First-principles data

formula; space group; theory; result
RuSc6Zn3; P2_1/m; r2SCAN; E_f -0.37 eV atom⁻¹
OTi5; C2/c; r2SCAN; "absorptive part of the interband relative permittivity at 0.5 eV 52; absorptive part of the interband relative permittivity at 0.75 eV 41; absorptive part of the interband relative permittivity at 1 eV 37; absorptive part of the interband relative permittivity at 1.25 eV 29; absorptive part of the interband relative permittivity at 1.5 eV 30; absorptive part of the interband relative permittivity at 2 eV 26"